DFT results

Compound & Symmetry & Case & Theory & Remark & ΔH$_{f}$ [eV atom⁻¹] & measured \\
\hline
CGe$_{7}$ & P3m1, trigonal & - & revTPSS & doubtful: it includes the strain energy of another functional's geometry & 0.32 & - \\
KLaRu2O6 & P4/mmm & - & vdW-DF-cx & doubtful: it includes the strain energy of another functional's geometry & -1.97 & - \\
MoS$_{3}$SeV & P3m1, trigonal & - & rev-vdW-DF2 & doubtful: it includes the strain energy of another functional's geometry & -0.95 & - \\
tausonite (STO) & - & started as Pmmm & DFT (PBE) & - & -3.15 & formation enthalpy -1670.7 kJ/mol, or -3.4631 eV/atom (cubic, 298 K) \\
B$_{2}$NP & P$\bar{6}$m2, hexagonal & - & MACE-MPA-0 (machine-learned potential) & doubtful: it includes the strain energy of another functional's geometry & 0.08 & - \\
ordered Sn$_{0.5}$Ge$_{0.5}$Se$_{2}$ & P$\bar{3}$m1, trigonal & - & r2SCAN+rVV10 & - & -0.28 & - \\
Al$_{3}$In$_{2}$N$_{9}$Sc$_{3}$Y & P31m, trigonal & - & DFT (PBEsol) & - & -1.23 & - \\
InGaP2 & P3m1 & P3m1 order with 12% unlike pairs & DFT-LDA & - & -0.27 & - \\
As$_{3}$TlY$_{2}$ & P$\bar{6}$m2, hexagonal & - & PET-MAD-S 1.6 (machine-learned potential) & - & -0.94 & - \\
niobium nitride (NbN) & P6$_{3}$mc, hexagonal & - & MACE-MPA-0 (machine-learned potential) & - & -0.77 & NbN (phase not stated): formation enthalpy -56.2 kcal/mol, or -1.22 eV/atom (298 K) \\
ordered GaSb$_{0.75}$P$_{0.25}$ & P$\bar{4}$3m, cubic & - & DFT (PBEsol) & - & -0.14 & - \\
MgPbS$_{2}$ & R$\bar{3}$m, rhombohedral & - & r2SCAN meta-GGA & doubtful: it includes the strain energy of another functional's geometry & -1.11 & - \\
SnSi7C8 & P3m1 & - & DFT (PBE) & doubtful: it includes the strain energy of another functional's geometry & -0.02 & - \\
AlAs$_{2}$CaLi & Pmmm, orthorhombic & - & DFT (PBE) & - & -0.27 & - \\
InN$_{6}$Sc$_{2}$Y$_{3}$ & P3m1, trigonal & - & DFT (PBE) & - & -1.41 & - \\
Cd$_{2}$Mg$_{2}$O$_{7}$Zn$_{3}$ & R3m, rhombohedral & - & SevenNet-0+D3(BJ) (machine-learned potential) & - & -1.67 & - \\